Calculations on Ga3PAsSb (1 0 0) (space group Imm2) (film 8.2 angstroms in thickness) with DFT (PBE) yield a surface energy of 0.52 J/m².
Calculations on P substituting for S (next to 1 Hf and 2 Sn) in HfSnS4 (space group Imma) (1 in 16) with WC (remark: doubtful: it includes the strain energy of another functional's geometry) yield a substitution energy of 2.10 eV.
Calculations on ordered Mg0.2Cd0.8Se0.6Te0.4 (11-20) (space group R3m) (film 8.8 angstroms in thickness) with WC yield an electron affinity of 3.96 eV.
With DFT (PBEsol), we obtain for Se replacing As in chalcopyrite zinc germanium arsenide (space group I-42d) (+3% (001) epitaxial strain, dopant fraction 1/16) (remark: doubtful) a substitution energy of 0.06 eV.
Calculations on a slab model of the (10-10) surface of gold monosulfide (AuS) (thickness of about 10 Å, with substitution of the outermost S by Se) with DFT (PBEsol) yield a work function of 5.40 eV.
Calculations on ordered Ge1.5Si1.5N4 (space group R3) with HSE06@PBE yield a calculated widest gap near the Fermi level of 4.334 eV and a calculated gap between filled and empty levels of 4.334 eV.
With DFT (PBE), we obtain for the (1 0 1) surface plane of bismuth oxytelluride (Bi2O2Te) (space group I4/mmm) (film 11.5 angstroms in thickness) an ionization potential of 3.96 eV.
With DFT (PBE), we obtain for In5AlP6 (space group P3m1) a lattice constant a of 4.159 Å and a lattice constant c of 20.39 Å.
Calculations on MoTaCN (11-20) (space group P3m1) (film 8.8 angstroms in thickness) with r²SCAN+SOC (remark: doubtful) yield a density of states within about 0.2 eV of the Fermi level of 0.346 states/eV per atom.
With HSEsol, we obtain for As replacing S in a sheet of ordered WSe1.5S0.5 (with 25% arsenic) (remark: doubtful) an ionization potential of 5.60 eV.
Calculations on a 2D slab of Si3H (space group P-3m1) (2L) with WC yield a hole mass (harmonic mean over directions) of 0.216 m_e.
With DFT (PBEsol), we obtain for ordered Ga0.5Al0.5Sb0.5P0.5 (space group P3m1) a lattice constant a of 4.087 Å, a lattice constant c of 6.778 Å, a density of 4.225 g/cm³, a mean distance to the nearest neighbour of 2.450 Å, a mean distance from P to its 4 nearest neighbours of 2.440 Å and a mean distance from Sb to its 4 nearest neighbours of 2.601 Å.